When orthorhombic ordered Al0.625In0.375 (No. 38) is calculated with PBEsol (remark: doubtful: the cell and its end members may not have kept one structure), the mixing energy relative to Al and In in the P63/mmc structure is 150.9 meV atom⁻¹.